Calculated properties

Formula & Case & Method & Remark & Energy of the initial state relative to the neutral passivated site alone and NH3 in the gas [eV] \\
\hline
Si•(O₂Si) dangling bond near the Si(110)/SiO2 boundary & 1.4 Å into the amorphous SiO2 from interface 1, total charge 0, reaction: Si-H + NH3 → Si-NH2 + H2 & HSE06 & one path at one site in one model; an end point may not be fully relaxed; the path dips below its start; not checked against measurements & 1.08 \\